DFT results

orthorhombic NiGe (Pnma, #62), dilute Sb impurity | r2SCAN meta-GGA (remark: it replaces Ge) | ΔH_sol at saturation: 0.61 eV | volume difference relative to the pure host: 7.6 Å³ per solute atom
(0001) ordered Ba0.5Ca0.5AgSb surface (P-3m1, #164), terminated by half a layer of Ba, with Sb beneath | r2SCAN+rVV10 | work function φ: 1.47 eV
neodymium nickel silicide NdNi2Si2 (I4/mmm, #139), (101)-oriented surface, Si-terminated, with Ni beneath | r2SCAN meta-GGA | displacement of surface silicon atoms away from the middle of the slab: -0.04 Å
barium aluminum fluoride Ba3Al2F12 (Pnnm, #58), H interstitial | r2SCAN with HSE06 band edges | transition level ε(-/+) measured from the VBM: 6.15 eV | transition level ε(-/+) measured down from the CBM: 3.07 eV
BaSrAg2Te2F2 (P4mm), F vacancy | r2SCAN with HSE06 band edges | ZPL (h⁺ capture at q = 0): 1.48 eV | relaxation energy E_rel (hole capture, initial charge 0): 0.47 eV | mean energy of the phonons coupled to hole capture by a centre of charge 0: 19 meV | lower bound on the HR factor for hole capture at charge 0: 24.8 | ΔEb (classical, nonradiative hole capture, q = 0): 0.54 eV | photoluminescence peak energy for radiative recombination of a valence-band hole with the defect in charge state 0: 1.01 eV
c-Zr3N4 (I-43d), Ta on Zr's site, in equilibrium with the phases into which the crystal would decompose | r2SCAN with HSE06 band edges | formation energy in the +1 charge state with the Fermi level at the valence band maximum: -0.45 eV | formation energy in the 0 charge state with the Fermi level at the valence band maximum: 1.11 eV
bixbyite Y2O3, Hf–N defect pair (Hf_Y–N_O) | PBE0 (remark: Hf_Y–N_O(+5) may not be converged) | transition level ε(3+/5+) measured from the VBM: 1.37 eV
(001) ordered Ga0.75Al0.25P surface (I-42m, #121), terminated by half a layer of Ga, with 2 P beneath, from the bulk band edges | HSE06 hybrid DFT | conduction band minimum below the vacuum level: 3.14 eV
cubic Ba2YTaO6, vacant Y site | r2SCAN with HSE06 band edges (remark: The perfect crystal gains by a distortion that a defect or a carrier set off in another calculation, so it is probably unstable at 0 K, and these numbers are for the undistorted form) | unpaired electron number in the q = +3 state: 0.00 | unpaired electron number in the q = +2 state: 1 | unpaired electron number in the q = +1 state: 0.00 | unpaired electron number in the q = -3 state: 0.00
hafnium vanadium oxide HfV2O7 (Pa-3, #205), H interstitial | HSE06 hybrid DFT | transition level ε(0/+) measured from the VBM: 3.03 eV | transition level ε(0/+) measured down from the CBM: 1.12 eV
yttrium bismuth selenide Y3BiSe6 (P2_1/m, #11), vacant Se site, site 2e at 0.38 0.25 0.53 | DD-RSH-CAM (remark: further charges may be stable) | transition level ε(0/2+) measured from the VBM: 1.24 eV | transition level ε(0/2+) measured down from the CBM: 1.03 eV
Na2SeO3 (P2_1/c, #14), migration of the Na vacancy, ion charge: 1, path: the easiest that leads in all three directions | r2SCAN on a learned potential's paths | 3D migration barrier: 0.57 eV